DFT results

| Formula | Space group | System | Theory | Remark | Result |
|---|---|---|---|---|---|
| monoclinic C$_{13}$H$_{10}$N$_{4}$Se$_{5}$ | C2 | - | r2SCAN+rVV10 | doubtful: it includes the strain energy of another functional's geometry | heat of formation 0.13 eV/atom |
| BaPb3 | R-3m | +0.75% uniaxial strain along [0001] | DFT (PBEsol) | - | average volume per atom 32.8 Å³ per atom |
| trigonal KIrS$_{2}$ | P$\bar{3}$m1 | - | WC | - | electron band mass 0.42 mₑ |
| cubic PtFe$_{15}$ | Pm$\bar{3}$m | - | MACE-MPA-0 (machine-learned potential) | - | min. optical phonon freq. at Γ (imag. as negative) 113.8 cm-1 |